Calculated properties

NiCu<sub>2</sub> in C2/m, no. 12 by PBE → volume 11.5 Å³ per atom
WMo<sub>2</sub>Se<sub>6</sub> in P3m1, no. 156 by rev-vdW-DF2 → volume 20.6 Å³ per atom